compound; space group; case; method; remark; result
bare (110) face of tungsten; -; reaction phenol → C6H5O* + H* (by C-H scission), 1.13 nm² periodic slab model; r2SCAN+rVV10; -; "C–H separation at the saddle point for the bond that breaks 1.66 Å; lower bound on the magnitude of the imaginary vibrational frequency at the transition state 1153 1/cm"
oxygen vacancy near the a-HfO2/a-InGaZnO4 interface; -; 2.6 Å into the amorphous InGaZnO4 from interface 2, total charge 0, reaction: the O vacancy + H2 → 2 H on its cations; r2SCAN+rVV10; "one path at one site in one model; not checked against measurements"; "relative energy of the initial state (zero: separated neutral site and H2 gas molecule) 0.55 eV; energy of the transition state with respect to the neutral site plus free H2 1.07 eV; EFS − E(site⁰) − E(H2, gas) 0.00 eV"
gas-phase reaction [GaBr3]2 → 2 GaBr3; -; -; a collision-limit estimate on ωB97M(2)//PBE0-D3(BJ); not checked against measurements; "log10 of an upper bound on the high-pressure rate constant in s⁻¹ at 200 °C 9.3; log10 of an upper bound on the high-pressure rate constant in s⁻¹ at 300 °C 11.0; log10 of an upper bound on the high-pressure rate constant in s⁻¹ at 400 °C 12.1"
Mo(110), with half a layer of O in threefold hollows (2×1); -; "F atom (bonded to Mo, and to 2 Mo of the surface; one of 2 alike) of intact adsorbed MoF6, coverage 0.89 per nm²"; r2SCAN+rVV10; "partly dissociated, with a bond stretched by over 18%; at best metastable, as a reacted form is lower; a bond of the surface opens"; "d(F–Mo) 2.15 Å; shortest F–Mo bond length to the surface 2.18 Å; longest F–Mo(surf) bond length 2.34 Å; height z (z = 0 at the top heavy atom of the adsorbate-free surface) 0.7 Å"
W-doped monoclinic Hf0.5Zr0.5O2 (P21/c) with 12.5% of cation sites doped and charge-compensating cation vacancies on 6.25% of cation sites; -; fully relaxed Zr14Hf12W4O64 supercell, one special quasi-random structure; r2SCAN+rVV10; not checked against measurements; "bulk modulus (Voigt–Reuss–Hill average) 157 GPa; Hill shear modulus, GH 79 GPa"
amorphous indium-gallium oxide (3:1 In:Ga); -; "In atom (with a share of the trapped electrons; neighbours O at 2.20, 2.24 and 2.30 Å; nearest metal In at 2.89 Å; 1.87 Å from the defect) at an O vacancy (charge 0; the missing O was bonded to 4 In; nearest metals In at 1.9 Å, In at 2.1 Å, In at 2.3 Å, In at 3.0 Å and Ga at 3.2 Å)"; LAK ΔSCF on r2SCAN geometries; "not checked against measurements; a learned potential made the glass; it may ionize in a larger cell"; In 3d core-level shift (CLS) from the mean In binding energy in the pristine film -0.52 eV
breaking of the silicon-silicon bond in Si(OH)3-SiH3 (a molecular model of silicon) by the F⁻ ion in water; -; 2 additional explicit H₂O, etchant at 1 mol L⁻¹, associative reaction path; ωB97M-V/C-PCM//B3LYP-D4; this method missed its lab check; "Gibbs free energy of the reactant complex relative to the separated reactants at 25 °C -5.9 kJ/mol; ΔG‡(TS1) vs. separated reactants (Si–F formation, 25 °C) 22.6 kJ/mol; relative Gibbs energy of intermediate 1 (adduct, 25 °C, separated reactants = 0) 6.3 kJ/mol; relative Gibbs energy of TS2 (Si-Si cleavage, 25 °C, separated reactants = 0) 29.7 kJ/mol; free energy of intermediate 2, with the bond cleaved and a new group on the centre, relative to the isolated reactants at 25 °C -1.3 kJ/mol; free energy of the H-transfer transition state TS3 relative to the isolated reactants at 25 °C 0.9 kJ/mol"
amorphous In-Ga-Zn-O (In:Ga:Zn = 3:2:1); -; "O atom (neighbours Ga at 1.83 Å (which has 2 O), Ga at 1.87 Å (4 O), Ga at 1.90 Å (5 O); 2.84 Å from the defect) at an O vacancy holding one H (charge 0; as H on metal; the missing O was bonded to 2 In and 1 Ga; nearest metals Ga at 1.9 Å, In at 2.0 Å, In at 2.3 Å, Ga at 3.3 Å and Zn at 3.4 Å)"; HSE06 on r2SCAN geometries; "not checked against measurements; a learned potential made the glass; it may ionize in a larger cell; this form is never the stable one in HSE06"; "¹⁷O Fermi contact term -60.0 MHz; smallest-magnitude principal value of the ¹⁷O hyperfine tensor -46.9 MHz; ¹⁷O hyperfine coupling Ayy (intermediate-magnitude principal value) -47.5 MHz; largest-magnitude ¹⁷O A-tensor principal component -85.7 MHz"
amorphous In-Ga-Zn-O (In:Ga:Zn = 1:3:2); -; "O atom (bonded to 2 Ga and 1 Zn; 2.76 Å from the defect) at an O vacancy (charge +2; the missing O was bonded to 1 In and 2 Ga; nearest metals Ga at 2.3 Å, In at 2.3 Å, Ga at 2.8 Å, Ga at 3.2 Å and Ga at 3.2 Å)"; HSE06 on r2SCAN geometries; "such values missed their lab check; a learned potential made the glass"; ¹⁷O quadrupole coupling C_Q (eQV_zz/h) 6.15 MHz
single Au atom on suspended single-layer 1H-NbS2 with one V_S in the top face; -; where the adatom comes to rest after approaching the upper face; rev-vdW-DF2; -; "QB(Au) -0.36 e; Hirshfeld spin moment of Au 0.00 μB; total magnetic moment 0 μB; shortest gold–niobium distance 2.77 Å"
gas-phase dissociative electron attachment e⁻ + SbH2(OEt) → SbH(OEt)⁻ + H; -; -; r2SCAN-D4//ωB97X-D3(BJ); not checked against measurements; thermochemical threshold at 0 K 1.50 eV
polar orthorhombic (Pca21) ZrO2 with Gd on 6.25% of the cation sites, Ti on 3.12% of the cation sites and compensating vacancies on 1.56% of the O sites; -; stress-free, one quasi-random Zr29Gd2TiO63 cell, single domain, axis 1 the long one and 3 along the polarization as counted from fluorite; DFT-PBEsol; "not checked against measurements; uncertain, as one strain is very soft"; "piezoelectric coefficient d33 -2.0 pm/V; piezoelectric coefficient d31 -2.4 pm/V; piezoelectric coefficient d32 -3.0 pm/V; piezoelectric coefficient d15 -2.6 pm/V; piezoelectric coefficient d24 11.4 pm/V"
Zr; No. 194; Bi solute atom at an Zr lattice site near the I2 SF on (0001); DFT-r2SCAN; -; "d_min(Bi–X) at the site nearest the fault plane, X = any neighboring atom 3.194 Å; nearest-neighbor distance of Bi far from the fault 3.194 Å; relaxation volume at a bulk-like site far from the fault plane -0.5 Å³"
KAu4Sn2; I-4c2; r2SCAN structure; DFT-HSE06; -; "ρλ along the a axis at constant λ 22.1 ×10⁻¹⁶ Ω m²; resistivity–mean free path product for transport along c, constant-λ approximation 13.7 ×10⁻¹⁶ Ω m²; constant-mean-free-path ρλ (harmonic mean over the three principal axes) 18.3 ×10⁻¹⁶ Ω m²"
hydroxylated tetragonal SrTiO3(001), SrO-ended, with 3.3 OH that bridge two Sr and 3.3 lattice OH per nm²; -; etch step HCl(g) → Cl (on 2 Sr) + H (on 1 OH) (HCl splitting its H-Cl bond, starting over Sr and O), in-plane supercell area: 1.21 nm2; ωB97M-V//r2SCAN+rVV10; "not checked against measurements; the surface is metastable, as it has a lower form"; "energy change from the separated reactants to the product -1.75 eV; reaction energy of the same dissociation from separated reactants to the lowest-energy product found (bonding may differ from the equation) -2.15 eV"
HF adsorbed on bare TiN(100); -; coverage 0.86 per nm², reacted: split into F (on Ti) and H (on Ti), 1 F-H bond opened; RPBE; -; shortest bond length between an F atom of the adsorbate and an Ti atom of the surface 1.83 Å
F at the Σ5 (210)[001] symmetric tilt grain boundary in fcc Cu; -; 1.17 solute atoms per nm²; DFT-r2SCAN; this method missed its lab check; minimum segregation energy over all sites, relative to the most stable bulk Cu site (negative if bound) -1.12 eV
decomposition of surface-bound HCN to surface-bound CH and nitrogen adatom on Ru(10-15); -; -; RPBE//rev-vdW-DF2; -; "energy barrier for the surface reaction from the adsorbed initial state 0.85 eV; apparent activation energy relative to the gas-phase reactant -0.91 eV"
protonolysis reaction TaCl5(g) + HI(g) → TaCl4I(g) + HCl(g); -; -; PW6B95-D3(BJ)//ωB97X-D3(BJ); the same calculation in ωB97M-V missed its lab check on activation energies; activation enthalpy ΔH‡ at 298 K for the singlet pathway from isolated reactants 20.7 kJ/mol
gaseous WI6; -; name: tungsten hexaiodide; ωB97X-D3(BJ); the neutral has a lower form; "stockholder (Hirshfeld) charge on W 0.31 e; net charge on each I atom from Hirshfeld population analysis -0.05 e"
interstitial chlorine in amorphous gallium zinc oxide (Ga:Zn = 5:1); -; form at this site for q = -1: chloride ion, bonds: Cl–Ga 2.28 Å and Cl–Ga 2.60 Å, EC − EF = 0 eV, reference: ½Cl2; DFT-HSE06; "a learned potential made the glass; not checked against measurements; one site in one model"; E^f (q = -1) -1.00 eV
the gas-phase dissociative electron attachment e⁻ + ZrCl(OMe) → ZrCl + OCH3⁻; -; -; ωB97M-V//ωB97X-D3(BJ); "not checked against measurements; a ground state's spin is unsure"; thermochemical threshold at 0 K 3.71 eV
Si; No. 227; substitutional B on the Si site at the 30° Shockley partial dislocation, Burgers vector 1/6⟨112⟩, line along ⟨110⟩, glide plane (111), core structure: glide set, with its core atoms paired along the line, one defect per 15.4 Å of line; HSE06 on r2SCAN geometries; not checked against measurements; "stable q (core site, EF − EV = Eg/2) -1 e; lowest-formation-energy charge state in the bulk crystal, EF at midgap -1 e"
aqueous cleavage of the Si-O bond of Si(CH3)3-OSi(OH)3 (a cluster model of a silylated oxide or low-k film) by F⁻ with NH4⁺; -; extra explicit H2O: 3, etchant: 1 mol/L, preassociated, mechanism: associative; LC-ωPBE-D3(BJ)/SMD//B3LYP-D4; this method missed its lab check; "Gibbs free energy of the reactant complex relative to the separated reactants at 25 °C 14.1 kJ/mol; ΔG‡(TS1) vs. separated reactants (Si–F formation, 25 °C) 84.5 kJ/mol; ΔG(separated reactants → intermediate adduct) at 25 °C 82.0 kJ/mol; ΔG‡(TS2) with respect to the separated reactants for Si–O bond scission at 25 °C 95.5 kJ/mol; product-complex free energy at 25 °C, referenced to the free reactants 43.5 kJ/mol"